Computed values

At the r²SCAN on r²SCAN+rVV10 geometries level, an unsupported (001) nanosheet comprising 6 cationic layers of m-Hf0.5Zr0.5O2 (P21/c) (Hf/Zr alternating planes, 2×1 cell, bare surfaces, 1 Ba_Hf and 1 V_O per 53 Å² cell, dopants in the subsurface cation layer of the face whose vacuum level was lower before doping) (remark: not checked against measurements) shows a Ba solution energy with rock-salt BaO as the Ba source and monoclinic HfO2 as the sink of 0.562 eV per Ba and a vacuum-level step of the doped film minus that of the undoped film (each as the originally higher-level face minus the other) of 0.34 eV.
According to r²SCAN+rVV10, a free-standing (001) film of 6 cation layers cut from polar orthorhombic (Pca21) ZrO2 (polar axis c, 1×2 cell, with 2 × (OH⁻ added on the positive face and H⁺ added on the negative face), doped with 1 Ba for Zr and 1 O vacancy per 53 Å² cell, dopants in the middle layers) (remark: not checked against measurements) has a Ba solution energy with rock-salt BaO as the Ba source and monoclinic ZrO2 as the sink of 0.462 eV per Ba.